Calculated properties

PET-OMat-S (machine-learned potential) gives PdAuIn (Imma) a B<sub>0</sub> of 90 GPa. PBEsol gives LaZnPO (R-3m) a B<sub>0</sub> of 101 GPa. PBEsol gives Ge3SnO8 (Pmmm) a B<sub>0</sub> of 217 GPa. PET-OMat-S (machine-learned potential) predicts that the Zr-Pd-Zn compound Zr<sub>4</sub>PdZn (P4/mmm) has a B<sub>0</sub> of 102 GPa. HSE06 predicts that Pd6In3Tl2Ga (Cmmm) has a B<sub>0</sub> of 113 GPa. PBEsol predicts that InB<sub>3</sub>N<sub>4</sub> (P-43m) has a B<sub>0</sub> of 278 GPa. PBEsol predicts that HfZr2CN2 (I4mm) has a B<sub>0</sub> of 262 GPa. PBEsol predicts that the yttrium scandium copper oxide YSc<sub>2</sub>Cu<sub>3</sub>O<sub>6</sub> (C2/m) (remark: doubtful: it relaxed to a cell whose proportions differ from the given one's by over 8%) has a B<sub>0</sub> of 141 GPa.